[hybrid DFT (HSE06)] corundum aluminum(III) oxide, platinum interstitial migration, q = +2, unpaired electrons: 2 (remark: If the spin changes on the way, to 0 unpaired electrons, the barrier in r2SCAN could be as low as 1.50 eV; If the spin changes on the way, to 0 unpaired electrons, the barrier in HSE06 could be as low as 1.47 eV; this method missed its lab check): barrier to long-range migration in 3D = 2.62 eV
[DFT (r2SCAN)] CaF2 (Fm-3m), In migration by the vacancy mechanism, fluorite-type, on Ca's site, paired with a vacancy of Ca, charge -1: E_mig for 3D diffusion = 2.41 eV, highest solute-jump saddle-point energy Esp = 2.41 eV
[RPA+ on r2SCAN's orbitals] garnet Y3Al5O12, cobalt interstitial migration, q = 0, unpaired electrons: 1 (remark: this method missed its lab check): barrier to long-range migration in 3D = 0.36 eV
[DFT (r2SCAN)] BN (F-43m), Sb migration by the interstitial mechanism, zinc-blende, charge +3 (remark: r2SCAN's barrier changed by -0.38 eV from the smaller supercell to the larger, so it may not be converged in the cell's size): E_mig for 3D diffusion = 6.19 eV
[DFT (r2SCAN)] rutile germanium(IV) oxide, germanium vacancy hopping, q = -4 (remark: not checked against measurements): barrier height for a single migration step of 2.87 Å (shortest jump length) = 2.08 eV
[DFT (r2SCAN)] zinc-blende cadmium(II) telluride, magnesium–vacancy pair moving on the cadmium sublattice, q = -2: E_mig for 3D diffusion = 1.00 eV, highest solute-jump saddle-point energy Esp = 0.91 eV
[r2SCAN+U on a learned potential's paths] trigonal PrCrTeO6 (P-31c), praseodymium vacancy hopping, ion charge: 3, path: the easiest: migration barrier = 3.76 eV
[r2SCAN on a learned potential's paths] trippkeite (copper(II) metaarsenite), copper vacancy hopping, ion charge: 2, path: the easiest: migration barrier = 1.00 eV
[RPA+ on r2SCAN's orbitals] zinc-blende indium monophosphide, sodium interstitial migration, q = +1: barrier to long-range migration in 3D = 0.90 eV
[r2SCAN on a learned potential's paths] orthorhombic TiSn7O16 (Immm), oxygen vacancy hopping, ion charge: -2, path: the easiest: migration barrier = 1.28 eV
[DFT (r2SCAN)] monoclinic zirconium(IV) oxide, fluorine–vacancy pair moving on the oxygen sublattice, q = +3 (remark: The guest and the vacancy have formal charges of one sign, so they may repel, and be kept together only by the definition): migration barrier in the (1 0 0) plane = 1.24 eV, highest solute-jump saddle-point energy Esp = 0.78 eV, upper bound on the 3D migration barrier = 1.84 eV
[DFT (r2SCAN)] β-gallium sesquioxide, magnesium–vacancy pair moving on the gallium sublattice, q = -4 (remark: The guest and the vacancy have formal charges of one sign, so they may repel, and be kept together only by the definition): migration barrier height along [0 1 0] = 1.94 eV, highest solute-jump saddle-point energy Esp = 1.87 eV, upper bound on the 3D migration barrier = 2.70 eV